Computed values

transition-state theory on r²SCAN+rVV10 run on β-Si3N4(10-10) with 4.5 NH2 and 4.5 NH per nm², etch step (*N)Si(OH)3 + H2O(g) + H2O(g) → *NH + H2O(g) + Si(OH)4(g) (H2O breaking the last Si-N back bond, with a second H2O as the proton's relay; once the site has reacted with 2 H2O; the site also has a dative bond to *NH2), 1.32 nm² cell (remark: this method missed its lab check on barriers; a barrierless path may exist; a higher saddle may lie on the way; a lower path may exist) finished: log10 of the rate constant of crossing the barrier in s⁻¹ (from the adsorbed state, 25 °C) = -4.6, log10 of the rate constant of crossing the barrier in s⁻¹ (from the adsorbed state, 250 °C) = 2.7, log10 of the rate constant of crossing the barrier in s⁻¹ (from the adsorbed state, 600 °C) = 6.5
DFT-r2SCAN run on missing O atom near the interface of amorphous Al2O3 with amorphous SiO2, 0.5 Å into the amorphous SiO2 from interface 1, total charge 0, reaction: the O vacancy + H2 → 2 H on its cations (remark: one path at one site in one model; not checked against measurements) finished: energy of the initial state relative to the neutral site alone and H2 in the gas = -0.03 eV, energy of the transition state relative to the neutral site alone and H2 in the gas = 2.36 eV, energy of the final state relative to the neutral site alone and H2 in the gas = -0.38 eV
r²SCAN molecular dynamics run on initially bare TiN(100), then modified (N replaced by O: 11.2 per nm²), recoil ejection of Ti from the surface, kick along the outward normal to the Ti atom, which has 5 Ti-O bonds to the surface and lies 0.88 Å below the highest atom, 0.71 nm² cell at 0 K, one trajectory after a recoil of 5.955 eV finished: magnetic moment within the Ti's atomic spheres (at 10.56 fs) = 1.00 μB, magnetic moment within the Ti's atomic spheres (at 22.78 fs) = 1.53 μB, magnetic moment within the Ti's atomic spheres (at 36.54 fs) = 1.91 μB, magnetic moment within the Ti's atomic spheres (at 49.93 fs) = 2.12 μB, magnetic moment within the Ti's atomic spheres (at 69.58 fs) = 2.29 μB, magnetic moment within the Ti's atomic spheres (at 92.04 fs) = 2.40 μB
optB86b-vdW on r²SCAN geometries run on Ru2Al3 (I4/mmm), vacancy-assisted yttrium migration, on Al's site, paired with a vacancy of Al (remark: the same calculation in r2SCAN missed its lab check; an upper bound) finished: activation energy of diffusion at a fixed vacancy concentration = 1.27 eV
rev-vdW-DF2 run on hydroxylated (001) surface of monoclinic HfO2 with 7.6 bridging OH groups per nm², band of the bend of OH bonded to two Hf (the 3rd highest in wavenumber of 4 such; 3 modes per cell) at the reacting site after the step O-H* + MoO2Cl2 → O-MoO2Cl* + HCl, 1.1 nm² cell (remark: not checked against measurements; the product may have lower forms) finished: infrared intensity (per cell, field normal to the surface) = 27 km/mol
harmonic transition-state theory on optB88-vdW//rev-vdW-DF2 run on the reaction CH2CHC* → CHCHC* + H* on Al-terminated Ni2Al3(10-11) (remark: the same calculation in rev-vdW-DF2 missed its lab check on barriers) finished: log10 of the forward rate constant in s⁻¹ (200 °C) = 3.5, log10 of the forward rate constant in s⁻¹ (300 °C) = 5.2, log10 of the forward rate constant in s⁻¹ (400 °C) = 6.4, log10 of the backward rate constant in s⁻¹ (300 °C, per site at unit coverages) = 3.5
B3LYP-D4/C-PCM run on third transition state of HF2⁻ attack on the silicon nitride model cluster SiF3-NHSiH3 in aqueous solution (Si–N cleavage pathway), 2 further explicit waters, etchant at 1 mol/L, associative path; at this point: Si-O forms and H transfer finished: Si-N distance (bond to the leaving group) = 1.909 Å, magnitude of the imaginary frequency = 79 cm-1, Si-O distance (forming bond) = 3.148 Å, angle between the forming bond and the bond to the leaving group = 87 degrees
DFT-HSE06 run on alpha-aluminum oxide (R-3c), defect pair of a lanthanum atom occupying an aluminum lattice site and a lanthanum atom occupying an aluminum lattice site, in its lowest form at each charge (remark: not checked against measurements) finished: lowest principal value of the elastic dipole (positive if it expands the crystal) (charge 0) = 34.2 eV, middle principal value of the elastic dipole (positive if it expands the crystal) (charge 0) = 66.8 eV, highest principal value of the elastic dipole (positive if it expands the crystal) (charge 0) = 70.2 eV
HSE06 ΔSCF on r²SCAN+rVV10 geometries run on silanol-terminated SiO2 (α-cristobalite, (101) face) with 4.9 single ≡Si–OH sites per nm², C atom (in C10H10LaO3; bonded to H, O and 2 C; one of 2 alike) of the adsorbed product of the step O-La(C5H5)2* + O3 → O-La(C5H5)(C5H5O3)* (earlier: LaCp3 binds at O-H and loses Cp as CpH), coverage 0.61 per nm² (remark: its lab check passed, but had no case like this; the product may have lower forms; less sure, as electrons probably drifted into a level that the hole pulls down) finished: core-level C 1s binding energy (from the vacuum level of the adsorbate-free surface, calibrated to one measured line) = 291.45 eV
r²SCAN+rVV10//rev-vdW-DF2 run on adsorbed cyclo-CH(CH3)CH2CH2CH2CH2 on the (100) surface of iridium (remark: the same calculation in rev-vdW-DF2 missed its lab check on binding energies) finished: harmonic free energy of adsorption at 10 Pa (200 °C) = 0.15 eV, harmonic free energy of adsorption at 10 Pa (300 °C) = 0.41 eV, harmonic free energy of adsorption at 10 Pa (400 °C) = 0.66 eV
LAK with a full core hole on r²SCAN geometries run on amorphous In2O3, O atom (neighbours In at 2.03 Å (which has 5 O), In at 2.06 Å (6 O), In at 2.12 Å (6 O)), defect-free, quenched sample 6, 1 eV broadening, energy scale calibrated to ZnO's measured peak (remark: such values missed their lab check; a learned potential made the glass) finished: onset of the O K-edge absorption (where the cross-section reaches 0.25 Mb) = 531.04 eV, centroid of the O K-edge absorption (over 528 to 548 eV) = 538.34 eV, peak energy of the O K-edge absorption (1st of 4 peaks) = 533.1 eV, peak energy of the O K-edge absorption (2nd of 4 peaks) = 534.7 eV, peak energy of the O K-edge absorption (3rd of 4 peaks) = 539.1 eV, peak energy of the O K-edge absorption (4th of 4 peaks) = 541.2 eV
HSE06 on r²SCAN geometries run on low-density a-InGaZnO4 (ρ = 5.53 g/cm³), Ga atom (bonded to 4 O; 3.97 Å from the defect) at an O vacancy holding one H (charge -1; as H on metal; the missing O was bonded to 1 Ga and 2 Zn; nearest metals Zn at 1.2 Å, Zn at 1.8 Å, Ga at 1.9 Å, Zn at 3.3 Å and Ga at 3.8 Å) (remark: such values missed their lab check; a learned potential made the glass; it may ionize in a larger cell; metals trap two of the electrons, and in HSE06 such forms are almost never as stable as charge +1) finished: quadrupole coupling C_Q of ⁷¹Ga = -17.0 MHz
DD-r²SCAN run on HfZrO4 (HZO) (Pc), nitrogen atom occupying an oxygen lattice site, on the O site with 2 Hf + 2 Zr neighbours at a mean 2.19 Å, and after taking an electron on the O site with 2 Hf + 2 Zr neighbours at a mean 2.19 Å, net spin 0 μB at charge +5 and 1 μB at charge +4, in a metastable form at charge +4 (remark: it has rearranged away from the named sites; one charge is never the lowest (negative U); an unsure charge correction; a lower structure may be missing; such values missed their lab check) finished: relaxation energy (charge +5, from the geometry of charge +4) = 1.40 eV, Huang Rhys factor (charge +5, from the geometry of charge +4) = 60, effective phonon energy (charge +5, along the +5/+4 configuration coordinate) = 20 meV, relaxation energy (charge +4, from the geometry of charge +5) = 1.29 eV, Huang Rhys factor (charge +4, from the geometry of charge +5) = 52, effective phonon energy (charge +4, along the +5/+4 configuration coordinate) = 21 meV
ωB97M-V/SMD//B3LYP-D4 with no outer waters run on aqueous [Hf(C6H4O2)2(H2O)3], distorted pentagonal bipyramidal, singlet, ligand bound by 4 phenolic O; ligand, in any protonation state: catecholate finished: HOMO energy = -7.624 eV, LUMO energy (may be a diffuse state) = 0.594 eV, continuum solvation energy = -226.2 kJ/mol, dipole moment = 17.25 D
DFT (LDA) run on aluminum-doped tetragonal HfO2 (space group P42/nmc) with Al on 12.5% of its cation sites and compensating vacancies on 3.12% of its O sites, clamped to the polar phase's (001) plane at 0% biaxial strain, in its own lowest orientation, one quasi-random Hf28Al4O62 cell (remark: the same calculation in r2SCAN+rVV10 missed its lab check; a more distorted form of the stress-free polar phase is lower; the tetragonal cell is distorted, and is tetragonal only on average) finished: energy relative to the polar Pca21 film = -45.3 meV per formula unit
binary-encounter-Bethe (BEB) theory on G0W0 levels//ωB97X-D3(BJ) run on gaseous ScCl2(SH), name: dichloro(sulfanyl)scandium (remark: not checked against measurements) finished: peak total electron-impact ionization cross section = 14.6 Å², electron energy at the peak of the ionization cross section = 66 eV
LAK on r²SCAN geometries run on amorphous oxide with a metal composition of In:Ga:Zn = 2:1:2, O atom (bonded to 2 In and 1 Ga; 3.99 Å from the defect) at an O vacancy holding one H (charge +1; as H on metal; the missing O was bonded to 2 In and 1 Zn; nearest metals In at 2.0 Å, Zn at 2.1 Å, In at 2.1 Å, Zn at 2.9 Å and Ga at 3.6 Å) (remark: such values missed their lab check; a learned potential made the glass) finished: quadrupole coupling C_Q of ¹⁷O = 3.93 MHz
DD-RSH-CAM run on Si (silicon), niobium substitutional finished: relaxation energy (hole capture at charge -1) = 0.12 eV, mean phonon energy (hole capture at charge -1) = 39 meV, lower bound on the Huang Rhys factor (hole capture at charge -1) = 3.1, classical barrier to nonradiative capture (hole capture at charge -1) = 0.58 eV, emission peak if radiative (hole capture at charge -1) = 0.52 eV
LDA on r²SCAN+rVV10 geometries run on orthorhombic (Pca2_1) Hf0.5Zr0.5O2(001) ferroelectric capacitor with O-terminated IrO2(100) electrodes at zero bias, 8 cation planes thick, ordered alloy, rutile IrO2 strained to fit the film, abrupt single-domain model, polarization counted from cubic fluorite, with 1/2 N added for each outermost cation at its top interface, polarized away from the top interface (remark: not checked against measurements; an electrode reconstructed; the reference film became distorted at an interface) finished: shift of the top interface's electron barrier from the stoichiometric interface's = -0.57 eV
DD-PBE0 on HSE06 geometries run on GaN (gallium nitride), defect pair of a manganese atom occupying a gallium lattice site and a lithium interstitial, charge 0, spin 5/2, about Cs symmetry, nucleus: Ga with 4 N at 1.90 to 1.96 Å, 3.09 Å from the atom with the most spin, mean of 2 alike finished: quadrupole coupling eQVzz/h of ⁶⁹Ga = -10.4 MHz, net spin on the atom (in its Voronoi cell) = 0.013 electrons
DFT-PBEsol run on 5-atom bismuth nucleus on the clean MgO(100) surface, unreacted with the surface (remark: the same calculation in r2SCAN+rVV10 missed its lab check; the flat form isn't level) finished: energy of the heaped or upright form less the flat-lying form = -0.76 eV
DFT-HSE06 run on monoclinic zirconium dioxide (P2_1/c), defect pair of a lanthanum atom occupying a zirconium lattice site and a niobium atom occupying a zirconium lattice site, charge +1, spin 1/2, about C1 symmetry, nucleus: Zr with 7 O at 2.03 to 2.51 Å, 2.51 Å from the atom with the most spin (remark: a lower, rearranged state exists; the isotropic part is numerically unsure by about 3 MHz; the isotropic part lacks core polarization) finished: principal ⁹¹Zr hyperfine value (smallest in size) = 12.5 MHz, principal ⁹¹Zr hyperfine value (middle in size) = 13.8 MHz, principal ⁹¹Zr hyperfine value (largest in size) = 15.6 MHz
RPBE//rev-vdW-DF2 run on the reaction CH3OH* → CH3* + OH* on Ru(0001) precovered with 1.3 dmpd per nm², 1.59 nm² cell, dmpd: 2,4-dimethylpentadienyl (remark: a structure isn't fully relaxed) finished: activation barrier from the adsorbed reactant = 1.49 eV, reverse activation barrier from the separately adsorbed products = 1.94 eV, energy of the transition state relative to the gas-phase reactant = 1.54 eV
BEEF-vdW on rev-vdW-DF2 geometries run on bare Au(111) substrate, ordered monolayer of the amine C12H27N (R-NH2 → RNH2*, R = dodecyl), 3.92 molecules per nm², 2 per cell (remark: not checked against measurements; without the herringbone reconstruction) finished: reaction energy per molecule (from the uncoated surface and the gas, negative if favourable) = -0.85 eV, work function of the uncoated surface = 5.39 eV
binary-encounter-Bethe (BEB) theory on G0W0 levels//ωB97X-D3(BJ) run on gaseous IrCp, name: (cyclopentadienyl)iridium (remark: not checked against measurements) finished: total electron-impact ionization cross section at 50 eV = 20.8 Å², total electron-impact ionization cross section at 70 eV = 21.4 Å², total electron-impact ionization cross section at 100 eV = 20.4 Å², total electron-impact ionization cross section at 200 eV = 16.0 Å², total electron-impact ionization cross section at 500 eV = 9.27 Å², total electron-impact ionization cross section at 1000 eV = 5.60 Å²
optB86b-vdW run on SnSSe (S-Sn-Se upward) on ZrS2, AbC AcB stacked heterobilayer, sites lettered from the bottom, anions in capitals, strained to a common lattice (remark: not checked against measurements) finished: valence band maximum relative to the vacuum above = -5.967 eV, conduction band minimum relative to the vacuum above = -5.195 eV
PBE0-D3(BJ)//ωB97X-D3(BJ) run on gas-phase protolysis RuCp2 + CH3CH2OH → Ru(CH3CH2O)Cp + CpH (remark: the same calculation in ωB97M-V missed its lab check on transition metals' reaction enthalpies) finished: reaction enthalpy at 298 K = 252.5 kJ/mol
HSE06 on r²SCAN geometries run on interstitially incorporated Mo in amorphous Sc2O3, mean over cells' lowest sites (remark: not checked against measurements; a learned potential made the glass) finished: transition level above valence band (+6/+5) = 1.61 eV, transition level above valence band (+5/+4) = 2.30 eV, transition level above valence band (+4/+3) = 3.20 eV, transition level above valence band (+3/0) = 4.44 eV
DFT-r2SCAN run on amorphous oxide with a metal composition of In:Ga:Zn = 4:1:1, Zn atom (bonded to 4 O; to 5 O without the defect; 3.56 Å from the defect) at two interstitial H from a split H2 (charge 0; as one H on metal and a hydroxyl; the metals nearest to either H are In at 1.8 Å, In at 2.6 Å, In at 2.6 Å, In at 2.6 Å and In at 2.7 Å) (remark: such values missed their lab check; a learned potential made the glass) finished: quadrupole coupling C_Q of ⁶⁷Zn = 51.3 MHz, field-gradient asymmetry η = 0.39
HISS run on interstitial carbon near the interfaces of SiO2 with the two polar faces of 4H-SiC (model 3), 0.6 Å into the amorphous SiO2 from interface 2, the C face, (000-1), of 4H-SiC against SiO2, bonded to 1 C + 1 O at charge +2, bonded to 1 C + 1 H + 2 Si at charge -2, Fermi level at the VBM of 4H-SiC, against graphite (remark: one site in one model; includes a wider rearrangement of the stack; the defect moves or rebonds away from this site; not checked against measurements) finished: formation energy (charge -1) = 6.24 eV
DFT-r2SCAN run on Ni interstitial in hydrogenated amorphous silicon (a-Si:H, 10 at.% H), charge 0, mean over cells' lowest sites (remark: a learned potential made the glass) finished: net spin moment = 0.0 μB
DD-r²SCAN run on cuprite copper(I) oxide, defect pair of a chlorine atom occupying an oxygen lattice site and a nitrogen atom occupying an oxygen lattice site, in its lowest form at each charge (remark: the supercell may bias an open shell's anisotropy; not checked against measurements) finished: lowest principal value of the elastic dipole (positive if it expands the crystal) (charge +1, Fermi level at the valence band top) = 8.9 eV, middle principal value of the elastic dipole (positive if it expands the crystal) (charge +1, Fermi level at the valence band top) = 9.4 eV, highest principal value of the elastic dipole (positive if it expands the crystal) (charge +1, Fermi level at the valence band top) = 11.3 eV